Relaxed structures from a DFT study of P on S's site at the perfect screw dislocation in ZnS (F-43m)

They can include metastable forms and reference structures, such as a clean host or a free molecule. Learned potentials proposed many of the starting structures, and made any amorphous part.

The defect in the dipole's cell (PS287Zn288, charge +1, net moment 0.7 μB), relaxed in r2SCAN:
576
Lattice="20.1315 -18.6379 1.9058 19.5898 18.6379 -1.9058 0 0 15.2456" pbc="T T T"
Zn 13.946 9.66 -0.686
Zn 27.185 9.744 -0.746
Zn 24.98 6.636 -0.642
S 24.981 8.968 -0.6
S 13.945 11.989 -0.64
S 22.782 5.846 -0.531
Zn 18.363 6.574 -0.525
S 18.363 8.907 -0.538
Zn 20.559 9.704 -0.509
S 20.549 12.035 -0.398
Zn 16.136 12.775 -0.443
Zn 22.742 12.833 -0.433
S 16.095 15.1 -0.2
S 22.695 15.163 -0.209
Zn 18.277 15.905 -0.142
S 1.876 -0.384 0.158
Zn 4.057 0.425 0.212
Zn 37.167 0.354 0.232
Zn 25.151 -2.673 0.277
S 34.976 -0.448 0.313
Zn 11.919 -2.741 0.399
S 8.47 -0.348 0.408
S 4.026 2.75 0.44
S 29.664 -3.44 0.55
Zn 32.703 3.449 0.623
Zn 6.217 3.536 0.617
S 6.222 5.864 0.667
Zn 29.652 -5.773 0.783
Zn 30.483 0.365 0.758
S 32.706 5.786 0.779
S 30.499 2.689 0.864
Zn 8.43 6.609 0.888
Zn 28.289 6.624 1.032
Zn 10.631 9.714 0.952
Zn 9.793 -5.76 1.126
S 10.657 2.682 1.067
S 12.853 5.783 1.124
S 28.287 8.958 1.137
Zn 10.635 0.354 1.16
S 15.056 8.886 1.232
S 7.591 -6.556 1.306
Zn 12.866 3.446 1.273
Zn 26.074 3.538 1.312
S 26.083 5.867 1.254
Zn 15.056 6.553 1.283
Zn 23.868 9.735 1.323
S 9.808 -3.427 1.361
S 17.29 2.683 1.449
S 19.475 5.812 1.388
Zn 21.671 6.61 1.378
S 21.671 8.942 1.389
Zn 17.253 9.673 1.365
Zn 31.779 -2.745 1.501
S 28.326 -0.355 1.514
S 23.887 2.746 1.478
Zn 19.484 3.481 1.498
S 17.245 12.004 1.459
S 23.861 12.069 1.451
Zn 19.436 12.802 1.52
Zn 5.29 -2.664 1.632
S 15.132 -0.455 1.572
S 21.74 -0.387 1.747
Zn 17.318 0.353 1.662
Zn 23.919 0.422 1.7
S 19.39 15.13 1.742
Zn 21.575 15.936 1.725
S 19.662 -3.51 2.063
Zn 15.256 -2.761 2.076
Zn 21.846 -2.706 2.084
S 5.166 -0.358 2.1
S 38.295 -0.414 2.107
Zn 0.761 0.391 2.084
S 26.281 -3.455 2.23
S 17.529 -15.953 2.341
Zn 19.731 -15.157 2.307
S 17.516 -6.635 2.348
Zn 19.706 -5.838 2.29
S 13.085 -3.553 2.31
Zn 28.451 -2.625 2.304
Zn 33.84 0.312 2.277
Zn 7.336 0.449 2.316
S 19.736 -12.825 2.424
Zn 21.933 -12.03 2.439
S 21.937 -9.697 2.425
Zn 17.521 -8.966 2.446
S 24.13 -6.573 2.362
Zn 15.319 -12.082 2.527
Zn 24.135 -8.907 2.494
Zn 26.331 -5.792 2.476
S 31.666 -0.523 2.496
S 33.824 2.654 2.488
S 7.334 2.767 2.534
S 15.324 -9.75 2.576
Zn 13.105 -5.869 2.553
S 28.56 -9.693 2.684
S 30.763 -6.588 2.732
Zn 31.603 6.584 2.713
Zn 29.389 3.49 2.802
S 9.54 5.815 2.823
Zn 10.901 -8.914 2.862
Zn 9.537 3.48 2.928
S 29.398 5.824 2.908
S 11.739 8.914 2.886
S 10.902 -6.579 2.986
Zn 11.745 6.578 3.002
Zn 13.947 9.657 3.125
Zn 27.182 9.748 3.068
Zn 32.966 -5.875 3.162
Zn 6.472 -5.785 3.244
S 11.808 -0.517 3.217
S 13.974 2.654 3.211
S 27.192 2.767 3.205
S 16.166 5.78 3.205
Zn 24.975 6.639 3.171
S 24.979 8.971 3.214
S 13.947 11.985 3.172
Zn 16.173 3.446 3.335
S 22.78 5.847 3.284
Zn 18.364 6.574 3.287
S 18.363 8.907 3.273
Zn 20.559 9.704 3.302
S 32.944 -3.558 3.399
Zn 8.589 -2.619 3.421
Zn 13.984 0.312 3.43
Zn 27.198 0.448 3.414
S 20.594 2.716 3.42
Zn 22.782 3.518 3.38
S 20.548 12.036 3.413
Zn 16.137 12.771 3.369
Zn 22.742 12.833 3.378
S 6.42 -3.447 3.49
Zn 35.116 -2.763 3.633
S 18.443 -0.417 3.599
S 25.029 -0.362 3.623
Zn 20.627 0.389 3.631
S 16.1 15.096 3.614
S 22.694 15.163 3.603
Zn 18.279 15.903 3.671
Zn 18.55 -2.735 3.947
S 16.37 -3.541 4
S 22.967 -3.478 4.019
S 1.876 -0.382 3.967
Zn 4.056 0.426 4.022
Zn 37.176 0.353 4.046
Zn 25.153 -2.669 4.087
S 34.99 -0.457 4.13
S 20.851 -15.919 4.199
S 20.819 -6.602 4.208
Zn 16.407 -5.865 4.25
Zn 23.013 -5.808 4.246
Zn 11.92 -2.741 4.211
S 8.469 -0.348 4.22
S 4.026 2.751 4.249
Zn 16.432 -15.189 4.281
Zn 23.044 -15.121 4.252
S 23.045 -12.79 4.347
Zn 18.627 -12.062 4.337
S 18.631 -9.729 4.349
Zn 20.826 -8.935 4.324
S 16.43 -12.855 4.414
S 25.249 -9.671 4.416
S 14.217 -6.648 4.447
S 27.452 -6.562 4.412
S 29.668 -3.434 4.356
Zn 32.727 3.45 4.43
Zn 6.217 3.536 4.427
Zn 25.243 -12.004 4.464
Zn 14.216 -8.976 4.496
S 6.222 5.865 4.478
Zn 27.454 -8.9 4.562
Zn 29.654 -5.767 4.592
Zn 30.496 0.351 4.554
S 30.52 2.679 4.65
S 32.712 5.785 4.59
S 12.009 -9.718 4.736
Zn 8.431 6.61 4.699
Zn 28.292 6.62 4.838
Zn 10.631 9.715 4.762
Zn 9.794 -5.76 4.937
S 10.656 2.682 4.878
S 12.852 5.783 4.935
S 28.29 8.954 4.946
Zn 10.634 0.354 4.971
S 15.056 8.884 5.045
S 7.591 -6.553 5.12
Zn 12.865 3.446 5.084
Zn 26.082 3.54 5.119
S 26.087 5.867 5.064
Zn 15.056 6.553 5.094
Zn 23.867 9.736 5.136
S 9.808 -3.427 5.172
S 19.476 5.813 5.202
Zn 21.672 6.61 5.193
S 21.67 8.942 5.202
Zn 17.253 9.672 5.176
Zn 31.784 -2.746 5.311
S 28.334 -0.354 5.319
S 17.293 2.684 5.263
S 23.896 2.748 5.289
Zn 19.487 3.482 5.316
S 17.245 12.002 5.272
S 23.86 12.069 5.263
Zn 19.436 12.802 5.332
Zn 5.289 -2.664 5.443
S 15.133 -0.455 5.385
Zn 17.319 0.354 5.475
Zn 23.924 0.423 5.511
Zn 21.574 15.936 5.538
S 21.743 -0.385 5.559
S 19.39 15.129 5.556
S 19.664 -3.509 5.874
Zn 15.257 -2.76 5.888
Zn 21.849 -2.704 5.895
S 5.165 -0.357 5.912
S 38.301 -0.416 5.921
Zn 0.765 0.391 5.897
S 26.284 -3.452 6.039
Zn 19.748 -15.154 6.122
Zn 19.707 -5.836 6.101
S 13.085 -3.553 6.122
Zn 28.456 -2.628 6.115
Zn 33.849 0.308 6.087
Zn 7.335 0.45 6.127
S 17.555 -15.954 6.16
S 19.741 -12.823 6.235
S 21.939 -9.694 6.236
S 17.517 -6.633 6.159
S 24.132 -6.57 6.173
Zn 15.325 -12.081 6.337
Zn 21.936 -12.027 6.25
Zn 17.523 -8.964 6.257
Zn 24.137 -8.904 6.305
Zn 26.333 -5.79 6.286
S 31.674 -0.524 6.301
S 33.841 2.652 6.295
S 7.332 2.768 6.345
S 15.326 -9.749 6.388
Zn 13.105 -5.869 6.364
S 28.56 -9.692 6.495
S 30.763 -6.588 6.542
Zn 31.611 6.586 6.522
Zn 29.402 3.486 6.584
S 9.54 5.815 6.634
Zn 10.903 -8.915 6.671
Zn 9.536 3.48 6.739
S 29.406 5.819 6.712
S 11.739 8.914 6.697
S 10.903 -6.58 6.796
Zn 11.745 6.578 6.813
Zn 13.947 9.656 6.937
Zn 27.184 9.747 6.877
Zn 32.967 -5.878 6.972
S 11.808 -0.517 7.029
S 13.973 2.654 7.022
S 27.208 2.765 7.01
S 16.165 5.781 7.017
Zn 24.982 6.637 6.984
S 24.982 8.969 7.026
S 13.947 11.983 6.984
Zn 6.471 -5.783 7.057
Zn 16.17 3.447 7.145
S 22.786 5.847 7.097
Zn 18.362 6.575 7.099
S 18.362 8.908 7.085
Zn 20.557 9.705 7.114
S 32.949 -3.563 7.207
Zn 8.589 -2.618 7.232
Zn 13.984 0.312 7.241
Zn 27.207 0.443 7.222
S 20.609 2.719 7.236
Zn 22.802 3.519 7.198
S 20.548 12.036 7.225
Zn 16.136 12.771 7.182
Zn 22.741 12.834 7.19
S 6.42 -3.446 7.301
Zn 35.119 -2.763 7.444
S 18.448 -0.414 7.411
S 25.035 -0.361 7.432
Zn 20.633 0.391 7.443
S 16.097 15.095 7.429
S 22.695 15.163 7.414
Zn 18.277 15.903 7.484
S 16.373 -3.538 7.812
S 22.97 -3.475 7.83
Zn 18.553 -2.733 7.758
S 1.876 -0.382 7.782
Zn 4.056 0.426 7.835
Zn 25.156 -2.669 7.898
S 34.995 -0.458 7.943
Zn 37.179 0.353 7.858
S 20.861 -15.919 8.014
S 20.821 -6.6 8.019
Zn 11.92 -2.74 8.021
S 8.469 -0.347 8.031
Zn 16.446 -15.188 8.09
Zn 23.051 -15.119 8.066
Zn 18.632 -12.06 8.148
Zn 20.828 -8.933 8.135
Zn 16.408 -5.863 8.061
Zn 23.014 -5.806 8.057
S 4.027 2.751 8.064
S 16.435 -12.854 8.225
S 23.048 -12.788 8.158
S 18.633 -9.727 8.16
S 25.249 -9.67 8.227
S 27.452 -6.562 8.223
S 29.67 -3.437 8.164
Zn 6.217 3.536 8.24
Zn 32.752 3.451 8.231
Zn 25.245 -12.003 8.275
Zn 14.219 -8.974 8.306
S 14.218 -6.646 8.258
S 6.222 5.865 8.29
Zn 27.454 -8.9 8.373
Zn 29.654 -5.768 8.401
Zn 30.51 0.336 8.368
S 30.544 2.671 8.429
S 32.716 5.788 8.4
S 12.011 -9.717 8.546
Zn 8.431 6.609 8.51
Zn 28.3 6.624 8.641
Zn 10.631 9.713 8.573
Zn 9.794 -5.759 8.747
S 10.655 2.682 8.69
S 12.851 5.783 8.747
Zn 10.634 0.355 8.782
S 28.294 8.955 8.756
S 7.592 -6.555 8.93
Zn 12.864 3.446 8.895
Zn 26.123 3.539 8.937
S 26.099 5.865 8.878
Zn 15.055 6.553 8.906
S 15.055 8.885 8.857
Zn 23.867 9.737 8.947
S 9.808 -3.426 8.983
S 19.475 5.814 9.012
Zn 21.67 6.612 9.002
S 21.67 8.944 9.013
Zn 17.252 9.672 8.988
Zn 31.795 -2.745 9.113
S 28.34 -0.353 9.13
S 17.292 2.685 9.073
S 23.93 2.751 9.11
Zn 19.486 3.484 9.123
S 17.245 12.002 9.084
S 23.86 12.07 9.074
Zn 19.435 12.801 9.144
S 15.133 -0.453 9.195
Zn 5.29 -2.664 9.255
Zn 17.319 0.355 9.285
Zn 23.933 0.423 9.324
Zn 21.574 15.935 9.35
S 21.751 -0.38 9.37
S 19.39 15.129 9.368
S 19.667 -3.506 9.685
Zn 15.258 -2.759 9.699
Zn 21.852 -2.701 9.707
S 5.166 -0.357 9.724
S 38.298 -0.416 9.737
Zn 0.762 0.391 9.71
Zn 19.753 -15.153 9.934
Zn 19.709 -5.834 9.912
S 13.086 -3.551 9.933
S 26.286 -3.451 9.851
Zn 28.459 -2.629 9.921
Zn 33.84 0.306 9.895
Zn 7.336 0.45 9.939
S 17.562 -15.954 9.973
S 19.744 -12.822 10.046
S 21.94 -9.693 10.047
S 17.519 -6.631 9.97
S 24.132 -6.569 9.984
Zn 15.33 -12.078 10.147
Zn 21.939 -12.026 10.062
Zn 17.525 -8.962 10.068
Zn 24.138 -8.903 10.116
Zn 26.334 -5.789 10.098
S 31.68 -0.553 10.105
S 33.845 2.653 10.103
S 15.328 -9.746 10.199
Zn 13.107 -5.866 10.174
S 7.333 2.768 10.158
S 28.559 -9.693 10.306
Zn 29.469 3.515 10.342
Zn 31.621 6.604 10.333
S 30.762 -6.59 10.353
S 9.54 5.816 10.446
Zn 10.906 -8.909 10.48
S 29.416 5.832 10.524
S 11.739 8.914 10.51
S 10.903 -6.576 10.607
Zn 9.536 3.48 10.551
Zn 11.745 6.579 10.626
Zn 13.946 9.656 10.75
Zn 27.185 9.744 10.69
Zn 32.966 -5.881 10.785
S 11.808 -0.517 10.84
S 13.973 2.654 10.833
S 27.27 2.766 10.844
S 16.165 5.781 10.828
Zn 24.981 6.638 10.795
S 24.981 8.969 10.835
S 13.946 11.984 10.798
Zn 6.471 -5.784 10.868
S 22.784 5.848 10.904
Zn 18.362 6.575 10.91
S 18.362 8.908 10.897
Zn 20.558 9.705 10.925
S 32.945 -3.568 11.024
Zn 8.589 -2.619 11.043
Zn 27.223 0.436 11.043
S 20.605 2.719 11.04
Zn 16.17 3.447 10.956
Zn 22.796 3.519 11.002
S 20.548 12.036 11.037
Zn 16.136 12.771 10.993
Zn 22.742 12.833 11.001
S 6.421 -3.447 11.113
Zn 13.984 0.313 11.052
S 18.448 -0.413 11.221
S 25.043 -0.355 11.245
S 16.097 15.096 11.239
S 22.695 15.163 11.226
Zn 35.112 -2.764 11.258
Zn 20.633 0.392 11.253
Zn 18.277 15.903 11.295
S 16.373 -3.537 11.623
S 22.973 -3.473 11.641
Zn 18.553 -2.732 11.569
S 1.876 -0.383 11.593
Zn 4.056 0.426 11.647
Zn 25.16 -2.667 11.711
Zn 37.168 0.351 11.672
S 20.857 -15.919 11.831
S 20.821 -6.599 11.831
Zn 11.92 -2.74 11.833
S 34.982 -0.457 11.759
S 8.47 -0.348 11.842
Zn 16.448 -15.186 11.898
Zn 23.048 -15.121 11.879
Zn 20.829 -8.932 11.946
Zn 16.41 -5.861 11.872
Zn 23.015 -5.804 11.868
S 4.026 2.75 11.876
S 16.437 -12.852 12.036
S 23.046 -12.79 11.971
Zn 18.634 -12.059 11.958
S 18.634 -9.726 11.971
S 25.248 -9.672 12.039
S 27.45 -6.565 12.035
S 29.662 -3.443 11.98
Zn 32.67 3.484 11.983
Zn 25.244 -12.005 12.087
Zn 14.222 -8.968 12.117
S 14.22 -6.641 12.069
Zn 6.217 3.536 12.052
S 6.222 5.864 12.101
Zn 27.454 -8.903 12.185
Zn 29.653 -5.775 12.213
Zn 30.454 0.365 12.19
S 32.72 5.813 12.212
P 30.488 2.655 12.308
Zn 8.43 6.609 12.322
S 12.013 -9.704 12.357
Zn 10.631 9.714 12.386
S 10.656 2.682 12.501
Zn 28.3 6.611 12.478
Zn 9.794 -5.76 12.559
Zn 10.634 0.354 12.594
S 12.852 5.783 12.558
S 28.292 8.949 12.566
S 7.592 -6.556 12.741
Zn 12.865 3.446 12.706
S 26.091 5.862 12.683
Zn 15.056 6.553 12.718
S 15.056 8.885 12.669
S 9.808 -3.427 12.794
Zn 26.106 3.535 12.755
S 19.475 5.813 12.822
Zn 21.671 6.611 12.812
S 21.671 8.943 12.823
Zn 17.253 9.672 12.8
Zn 23.868 9.736 12.758
Zn 31.772 -2.752 12.925
S 17.291 2.684 12.883
S 23.911 2.748 12.907
Zn 19.484 3.483 12.932
S 17.245 12.002 12.895
S 23.861 12.069 12.885
S 15.133 -0.454 13.006
S 28.308 -0.399 12.961
Zn 19.436 12.801 12.955
Zn 5.29 -2.664 13.066
Zn 17.319 0.354 13.096
Zn 23.928 0.423 13.134
S 21.747 -0.383 13.18
S 19.39 15.129 13.178
Zn 21.575 15.935 13.161
S 19.666 -3.507 13.496
Zn 15.257 -2.76 13.51
Zn 21.851 -2.703 13.518
S 5.166 -0.358 13.535
S 38.296 -0.417 13.546
Zn 0.761 0.389 13.52
Zn 19.74 -15.157 13.749
Zn 19.709 -5.835 13.724
S 13.085 -3.552 13.744
S 26.273 -3.467 13.666
Zn 28.446 -2.656 13.748
Zn 33.819 0.313 13.703
S 17.544 -15.955 13.792
S 17.519 -6.63 13.782
S 24.126 -6.576 13.796
Zn 7.336 0.449 13.75
Zn 35.99 3.448 13.797
S 19.738 -12.825 13.859
Zn 21.934 -12.03 13.874
S 21.937 -9.697 13.859
Zn 17.527 -8.96 13.88
Zn 24.134 -8.909 13.928
Zn 26.327 -5.801 13.91
S 31.65 -0.533 13.933
S 33.767 2.661 13.896
Zn 15.335 -12.068 13.956
S 15.33 -9.739 14.01
Zn 13.106 -5.868 13.987
S 7.333 2.767 13.969
S 28.56 -9.693 14.118
S 30.762 -6.587 14.167
Zn 29.404 3.467 14.205
Zn 31.593 6.584 14.15
Zn 10.903 -8.913 14.298
S 9.54 5.816 14.257
S 11.739 8.915 14.321
S 10.903 -6.578 14.419
Zn 9.537 3.48 14.363
S 29.392 5.823 14.358
Zn 11.745 6.579 14.437
Zn 32.964 -5.873 14.594
S 13.973 2.654 14.644
S 16.166 5.78 14.639
Zn 6.472 -5.785 14.679
S 11.808 -0.517 14.651
S 27.192 2.764 14.656
S 32.939 -3.553 14.832
Zn 27.195 0.445 14.848
Zn 16.171 3.446 14.767
Zn 22.791 3.517 14.808
S 6.421 -3.447 14.924
Zn 8.589 -2.619 14.855
Zn 13.984 0.312 14.863
S 20.599 2.717 14.85
S 18.445 -0.416 15.032
Zn 35.112 -2.757 15.065
S 25.025 -0.366 15.06
Zn 20.63 0.39 15.064
S 16.371 -3.54 15.434
Zn 18.551 -2.735 15.38
S 22.965 -3.48 15.454
S 20.854 -15.921 15.641
S 20.818 -6.604 15.643
Zn 23.046 -15.122 15.69
Zn 16.407 -5.864 15.684
Zn 23.011 -5.81 15.681
S 16.425 -12.857 15.848
S 23.045 -12.791 15.782
Zn 18.625 -12.065 15.77
S 18.63 -9.732 15.783
Zn 20.825 -8.937 15.758
S 27.45 -6.566 15.848
Zn 25.243 -12.005 15.899
S 25.248 -9.673 15.85
Zn 14.216 -8.975 15.931
S 14.217 -6.646 15.881
Zn 27.453 -8.903 15.997
S 12.009 -9.716 16.172
